a (110)-oriented MoNiSi surface [F-43m] (slab thickness = 9.9 Å) was studied in PBE+rVV10L (remark: doubtful: it includes the strain energy of another functional's geometry), where its surface energy equals 2.04 J/m2.
Si2GeN4 [P21/m] was studied in PBE, where its shortest distance between two atoms equals 1.740 Å.
Within PBE+U, La2CuO4 [Fmmm] is found to have a density of states within about 0.4 eV of the Fermi level of 0.210 states/eV per atom.
a (11-20)-oriented VWCN surface [R3m] (slab thickness = 4.6 Å) was studied in r2SCAN (remark: doubtful: it includes the strain energy of another functional's geometry), where its surface energy equals 2.59 J/m2.
Within revPBE, V substituting for Ge in SrTiGeO5 [P21/c] (1 in 4) (remark: doubtful: it includes the strain energy of another functional's geometry) is found to have a substitution energy of -2.51 eV.
A sheet of Pt3S2Se4 [C2/m] (2 layers) was studied in LDA, where its ionization potential equals 5.24 eV.
a (11-20)-oriented YSc surface [P-6m2] (slab thickness = 6.9 Å) was studied in PBE, where its density of states within about 0.2 eV of the Fermi level equals 1.754 states/eV per atom.
Within PET-OMat-S (machine-learned potential), Hf2PtNiSn2 [R3m] is found to have a formation energy of -0.79 eV/atom.